Calculated properties

HSE06 run on GaAlSSe2 (Cc) finished: distance from aluminum to the closest atom in its first coordination shell = 2.192 Å, first-shell Al bond distance (max.) = 2.437 Å
HSE06+D3 run on InAlTe3 (P2_1/m) finished: distance from aluminum to the closest atom in its first coordination shell = 2.542 Å, first-shell Al bond distance (max.) = 2.677 Å
HSE06 run on AlPO4 (P21) finished: distance from aluminum to the closest atom in its first coordination shell = 1.725 Å, first-shell Al bond distance (max.) = 1.737 Å
r2SCAN run on aluminum selenide (Cc) finished: distance from aluminum to the closest atom in its first coordination shell = 2.313 Å, first-shell Al bond distance (max.) = 2.450 Å